[GGA-PBEsol] Nb2TaVGe2 in Immm, on the lattice of Hf2TaVGe2: calculated E_gap = 0.00 eV
[AM05] TaHgCu in P4/nmm, tetragonal: calculated E_gap = 0.00 eV